DFT results

At the transition-state theory on RPBE//r2SCAN+rVV10 level, the reaction H* + H* → H2(g) (recombinative desorption) at an adatom and the nearest rest atom (Si-H and Si-H) on Si(111)-2×2 with adatoms, otherwise clean (cell cross-section 1.54 nm² parallel to the surface) (remark: r2SCAN+rVV10 missed its lab check on barriers) shows a log10 of the rate coefficient for crossing the barrier, in s⁻¹, at 400 °C of -2.4, a log10 of the rate coefficient for crossing the barrier, in s⁻¹, at 600 °C of 1.3, a log10 of the rate coefficient for crossing the barrier, in s⁻¹, at 800 °C of 3.6 and a log10 of the rate coefficient for crossing the barrier, in s⁻¹, at 1000 °C of 5.2. At the transition-state theory on HSE06-D3(BJ)//r2SCAN+rVV10 level, the reaction O-H* + (O)2AlEt* → (O)3Al* + C2H6 (later ligand exchange; following O-H* + AlEt3 → O-AlEt2* + C2H6 and then O-H* + O-AlEt2* → (O)2AlEt* + C2H6; the grafted Al is bonded to two O of the surface) on OH-terminated amorphous SiO2 (4.1 OH/nm²) (cell cross-section 1.45 nm² parallel to the surface) (remark: r2SCAN+rVV10 missed its lab check on barriers; may be largely strain; one patch of a glass that a learned potential made) shows a log10 of the rate coefficient for crossing the barrier, in s⁻¹, at 100 °C of -5.7, a log10 of the rate coefficient for crossing the barrier, in s⁻¹, at 200 °C of -1.8, a log10 of the rate coefficient for crossing the barrier, in s⁻¹, at 300 °C of 0.7 and a log10 of the rate coefficient for crossing the barrier, in s⁻¹, at 400 °C of 2.4. At the transition-state theory on HSE06-D3(BJ)//r2SCAN+rVV10 with a ωB97M-V cluster correction level, the reaction GeCl4(g) → GeCl3* + Cl* (dissociative adsorption) at the two atoms of one dimer (bare Ge and bare Ge) on H/Si(001)-(2×1), H-covered everywhere but the reaction site (cell cross-section 2.36 nm² parallel to the surface) (remark: r2SCAN+rVV10 missed its lab check on barriers) shows a base-10 logarithm of the rate constant (s⁻¹) at 800 °C, with the adsorbed state as the initial state of 10.9 and a base-10 logarithm of the rate constant (s⁻¹) at 1000 °C, with the adsorbed state as the initial state of 11.1.